[BEEF-vdW] LaPd7 (space group Fm-3m, no. 225), point defect La(i)×, 32-atom cell, Pd-rich growth conditions (remark: doubtful: it includes the strain energy of another functional's geometry): energy of formation = 7.17 eV
[r²SCAN+rVV10] TiNi2Al5 (space group I4/mmm, no. 139), point defect C(i)×, 32-atom supercell, elemental reference states: energy of formation = 0.57 eV
[PET-OMAD-S (machine-learned potential)] MgRhCu2 (space group P4/mmm), neutral Mg vacancy, 32-atom cell, from the pure elements: energy of formation = 2.71 eV
[r²SCAN] Nb4V2CN5 (space group P3m1, no. 156), point defect v(C)×, 48-atom supercell, elemental reference states: energy of formation = 1.50 eV
[BEEF-vdW] Mg3VO4 (space group P2/c, no. 13), point defect v(O)× (next to 4 Mg and 2 V), 32-atom supercell, elemental reference states (remark: doubtful: it includes the strain energy of another functional's geometry): energy of formation = 5.88 eV
[r²SCAN] In3Al3PSb5 (space group P3m1, no. 156), point defect P(Sb)× (site 2 of 5), 36-atom supercell, elemental reference states: energy of formation = -0.25 eV
[SevenNet-0 (machine-learned potential)] CsSnF3 (space group Pnma), neutral Cs vacancy, 40-atom cell, from the pure elements: energy of formation = 3.16 eV
[r²SCAN+rVV10] Ti2FeRh2CuAl2 (space group P-4m2, no. 115), point defect Ti(Fe)×, 32-atom supercell, elemental reference states (remark: doubtful: it includes the strain energy of another functional's geometry): energy of formation = -0.14 eV
[DFT-LDA] Sc2Cu2Bi (space group P4/mbm, no. 127), point defect Sc(Bi)×, 30-atom supercell, elemental reference states (remark: doubtful: it includes the strain energy of another functional's geometry): energy of formation = 0.89 eV
[PET-OMat-S+D3(BJ) (machine-learned potential)] Bi2Sb4Se3Te6 (space group P3m1, no. 156), point defect V(Sb)× (site 2 of 4), 45-atom supercell, elemental reference states: energy of formation = 1.43 eV
[r²SCAN] TiPd2Zn3 (space group P4mm, no. 99), point defect V(Ti)×, 24-atom supercell, elemental reference states: energy of formation = 1.63 eV
[DFT-LDA] Ag3Al5 (space group P2/m, no. 10), point defect V(Al)× (next to 5 Ag and 7 Al), 32-atom cell, Ag-rich growth conditions (remark: doubtful: it includes the strain energy of another functional's geometry): energy of formation = 0.94 eV
[r²SCAN] CaMg6Cu6 (space group P6/mmm, no. 191), point defect Ca(Mg)× (14-fold site), 39-atom supercell, elemental reference states: energy of formation = 0.29 eV
[r²SCAN+SOC] ScZrSnC (space group P-3m1, no. 164), point defect V(C)× (next to 6 Zr), 32-atom supercell, elemental reference states (remark: doubtful: it includes the strain energy of another functional's geometry): energy of formation = 3.36 eV
[HSE] TiIrPt2 (space group P4/mmm, no. 123), point defect V(Ir)×, 32-atom supercell, elemental reference states (remark: doubtful: it includes the strain energy of another functional's geometry): energy of formation = 1.84 eV
[HSE] Hf5C4N (space group C2/m, no. 12), point defect O(i)×, 30-atom supercell, elemental reference states (remark: doubtful: it includes the strain energy of another functional's geometry): energy of formation = 1.47 eV
[PET-OMat-S (machine-learned potential)] UPd2S4 (space group C2/c, no. 15), point defect S(Pd)×, 28-atom supercell, elemental reference states: energy of formation = 1.62 eV
[r²SCAN] Sr2MnFeO6 (space group P4/mmm), neutral B interstitial, 40-atom cell, from the pure elements: energy of formation = -2.10 eV
[r²SCAN+SOC] Ta5Nb4Pd (space group P4/mmm), neutral Pd-on-Nb antisite (8-fold site), 40-atom cell, from the pure elements (remark: doubtful: it includes the strain energy of another functional's geometry): energy of formation = -1.05 eV
[GGA-PBEsol] Sr3Mg4Y (space group P4/mmm, no. 123), point defect Sr(i)×, 32-atom supercell, elemental reference states: energy of formation = 2.42 eV
[GGA-PBEsol] Sr3Pd7In2 (space group C2/m), neutral Pd vacancy (6-fold site), 36-atom cell, from the pure elements: energy of formation = 1.92 eV
[r²SCAN] Ti2Ni9Zn (space group P4/mmm), neutral Zn vacancy, 48-atom cell, from the pure elements: energy of formation = 2.46 eV
[r²SCAN+rVV10] GaAl3Sb4 (space group Pm, no. 6), point defect V(Al)× (site 1 of 3), 32-atom supercell, elemental reference states: energy of formation = 2.90 eV
[GGA-PBEsol] Ca4GaP (space group P4/mmm, no. 123), point defect Ga(P)×, 24-atom supercell, elemental reference states: energy of formation = 2.54 eV